Formula & Space group & Case & Method & Remark & Result & experiment \\
\hline
MgIr2Sn2 & P-3m1 & - & r2SCAN+D3(BJ)-ATM & - & theoretical band gap 0.00 eV & - \\
orthorhombic MgHgBeS$_{3}$ & Imm2 & - & LDA & doubtful: it includes the strain energy of another functional's geometry & formation energy -0.90 eV/atom & - \\
rhombohedral AlP$_{3}$ & R-3m & - & PET-MAD-S 1.6 (machine-learned potential) & - & lowest optical phonon at the zone centre (negative if imaginary) 153.8 cm⁻¹ & - \\
tetragonal Ir$_{3}$InAl$_{2}$ & P4/mmm & - & optB88-vdW & - & formation energy -0.67 eV/atom & - \\
tetragonal Ag$_{2}$Rh$_{3}$Zn & P4/mmm & - & PET-OMat-S (machine-learned potential) & without LO-TO splitting & highest zone-center phonon 225 cm-1 & - \\
cubic PtRuAl$_{2}$ & Fm-3m & - & PBEsol & - & density 10.78 g/cm³; mean distance to the nearest neighbour 2.597 Å; lattice constant a 5.998 Å; mean distance from the Ru site to its 8 nearest neighbours 2.597 Å & - \\
Sr2OIBr & Ima2 & -0.75% biaxial strain in the (100) plane & PBEsol & - & static dielectric constant 10.7 & - \\
tetragonal SrZn$_{2}$AlSi & I4mm & - & PBEsol & - & density of states within about 0.2 eV of the Fermi level 0.227 states/eV per atom; shear modulus (Hill average) 49.06 GPa; Young's modulus (Hill average) 118.0 GPa; elastic constant C11 120.3 GPa; elastic constant C12 28.67 GPa; elastic constant C13 41.14 GPa & - \\
In2Ga2STe3 & Pm & - & r2SCAN+D3(BJ) & - & hole mass (harmonic mean over directions) 0.390 m_e; highest zone-centre vibration of the computed cell 273.4 cm⁻¹ & - \\
tetragonal KSr$_{2}$Nb$_{3}$O$_{10}$ & P4/mmm & - & SevenNet-l3i5 (machine-learned potential) & - & volume 15.3 Å³/atom & - \\
ilmenite-type lithium niobate & - & - & PBEsol+DMFT & - & theoretical band gap 5.11 eV & LiNbO3 (trigonal, R3c): band gap = 4.0 eV \\
tetragonal LaZn$_{2}$HgSi & I4mm & - & PBEsol & - & density of states within about 0.2 eV of the Fermi level 0.247 states/eV per atom & - \\
Ta2NbCN2 & Imm2 & - & SevenNet-0 (machine-learned potential) & without LO-TO splitting & highest zone-center phonon 630 cm-1 & - \\
cubic Hf$_{4}$CF$_{3}$ & Pm-3m & on the lattice of Hf4CN3 & r2SCAN & - & density of states within about 0.2 eV of the Fermi level 0.408 states/eV per atom & - \\
InGa2Al3Sb6 & P3m1 & at 3 GPa & HSE06 & - & theoretical smallest direct gap 0.967 eV & - \\
orthorhombic TlIn$_{3}$Br$_{4}$ & Cmmm & - & r2SCAN & doubtful & hole mass (harmonic mean over directions) 0.300 m_e & - \\
Ge7S3Se4 & R3m & - & PBEsol0 & doubtful & theoretical smallest direct gap 0.988 eV & - \\
monoclinic Ba$_{4}$Zn$_{5}$Bi & C2/m & - & optB88-vdW & - & formation energy -0.37 eV/atom & - \\
orthorhombic Au$_{2}$TeS & Cmc2$_{1}$ & - & PET-OMAD-S (machine-learned potential) & - & lowest optical phonon at the zone centre (negative if imaginary) 27.25 cm⁻¹ & - \\
orthorhombic IrAsTe & Pmn2$_{1}$ & - & SCAN+rVV10 & - & volume 20.0 Å³/atom & - \\
monoclinic Be$_{2}$Zn$_{4}$Se$_{2}$Te$_{3}$S & Cm & - & r2SCAN & - & hole mass (harmonic mean over directions) 0.305 m_e; highest zone-centre vibration of the computed cell 525.5 cm⁻¹; energy of mixing from BeZn2SeTe2 and BeZn2SeS2 in the P3m1 structure 5.917 meV/atom & - \\
monoclinic KNaHOCl & Pm & - & r2SCAN & - & highest zone-centre vibration of the computed cell 3785 cm⁻¹; energy of mixing from K2HOCl and Na2HOCl in the P21/m structure 9.826 meV/atom & - \\
tetragonal LaBi$_{2}$O$_{4}$Br & P4/mmm & -0.8% uniaxial strain along [100] & r2SCAN & - & lattice constant c 9.419 Å; density 7.857 g/cm³; mean distance to the nearest neighbour 2.438 Å; shortest distance from Bi to its first shell of neighbours 2.244 Å; longest distance from Bi to its first shell of neighbours 2.256 Å; mean transverse strain 0.263 % & - \\
monoclinic Pb$_{4}$S$_{3}$Te & C2/m & - & vdW-DF3-opt2 & - & formation energy -0.58 eV/atom & - \\
tetragonal Ta$_{2}$Co & I4/mcm & -2% biaxial strain in the (110) plane & r2SCAN+SOC & - & energy relative to the unstrained cell 12.81 meV/atom; mean in-plane stress, positive in tension -6.933 GPa & - \\
tetragonal Ti$_{2}$NbAu & P4/mmm & - & PBEsol & - & bulk modulus 154 GPa & - \\
trigonal CdZn$_{2}$SeTe$_{2}$ & P3m1 & - & PET-MAD-S 1.6 (machine-learned potential) & - & lowest optical phonon at the zone centre (negative if imaginary) 31.16 cm⁻¹; mean lattice thermal conductivity at 300 K 4.430 W/(m K); lattice thermal conductivity across the c axis at 300 K 4.970 W/(m K); lattice thermal conductivity along the c axis at 300 K 3.351 W/(m K); mean lattice thermal conductivity at 300 K with a single isotope of each element 4.524 W/(m K) & - \\
Ba2CdC3N6 & C2/m & - & TPSS & doubtful: it includes the strain energy of another functional's geometry & energy of mixing from CdCN2 and BaCN2 in the R-3m structure 23.61 meV/atom & - \\
magnesium aluminate spinel & Fd-3m & - & PBEsol & - & highest zone-centre vibration of the computed cell 746.0 cm⁻¹ & - \\
LuBiO3 & R-3 & on the lattice of LaBiO3 & SCAN0 & - & theoretical band gap 5.05 eV & - \\
orthorhombic Ta$_{3}$Ru & Immm & - & PBEsol & - & density of states within about 0.2 eV of the Fermi level 0.549 states/eV per atom; mean Fermi velocity 5.125 10⁵ m/s & - \\
orthorhombic CuSi$_{2}$P$_{3}$ & Imm2 & -3% biaxial strain in the (100) plane & mBEEF & - & volume 17.0 Å³/atom & - \\